Simulation summary

* stishovite (SiO2) in P42/mnm, (100) surface, 12.7 Å film: MACE-MPA-0 (machine-learned potential) E_surf 0.96 J/m2; vs expt.: SiO2 (phase not stated): mean surface energy = 0.287 J/m² (surface free energy in vacuo)
* MnCoAlSi (manganese cobalt aluminum silicide) in F-43m, no. 216, (110) facet, 7.9 Å slab: DFT-PBEsol (remark: doubtful) E_surf 2.35 J/m2
* ordered Cd0.5Hg0.5S0.5Te0.5 in R3m, no. 160, (11-20) facet, 6.6 Å slab: PET-OMat-S (machine-learned potential) E_surf 0.15 J/m2
* Ti2CN in Cmmm, (010) surface, 17.0 Å film: DFT-PBEsol E_surf 1.62 J/m2
* CaZn2P2 (calcium zinc phosphide) in P-3m1, no. 164, (11-20) facet, 4.0 Å slab: PET-OMAD-S (machine-learned potential) E_surf 0.82 J/m2
* orthorhombic platinum silicide in Pnma, no. 62, (100) facet, 8.4 Å slab: DFT-PBEsol E_surf 1.77 J/m2
* ZrNb2 intermetallic in Fmmm, no. 69, (010) facet, 9.9 Å slab: PET-OMAD-S (machine-learned potential) E_surf 1.71 J/m2
* tricopper silicide in I4/mmm, no. 139, (100) facet, 7.2 Å slab: PET-MAD-S 1.6 (machine-learned potential) E_surf 1.53 J/m2
* rock salt calcium telluride in Fm-3m, no. 225, (110) facet, 4.5 Å slab: PBE+D3(BJ) (remark: doubtful: it includes the strain energy of another functional's geometry) E_surf 0.73 J/m2
* Ga3SbS4 in I4/mmm, no. 139, (100) facet, 11.0 Å slab: SevenNet-0 (machine-learned potential) E_surf -0.12 J/m2
* ordered Zr0.5Ti0.5N in P4/mmm, no. 123, (110) facet, 4.5 Å slab: PET-OMAD-S (machine-learned potential) E_surf 1.33 J/m2
* IrCo4 intermetallic in C2/m, no. 12, (100) facet, 7.3 Å slab: DFT-PBE E_surf 2.21 J/m2
* aluminum arsenide, (110) facet, 10.1 Å slab: PBE+D3(BJ) E_surf 0.96 J/m2
* TlAlSSe in R3m, no. 160, (11-20) facet, 5.5 Å slab: DFT (LDA) E_surf 0.43 J/m2
* sodium metaaluminate in Pna21, no. 33, (010) facet, 3.5 Å slab: AM05 (remark: doubtful: it includes the strain energy of another functional's geometry) E_surf 1.48 J/m2
* ordered SrZr0.5Ti0.5O3 in I4/m, no. 87, (100) facet, 5.6 Å slab: r²SCAN+D3(BJ)-ATM E_surf 1.24 J/m2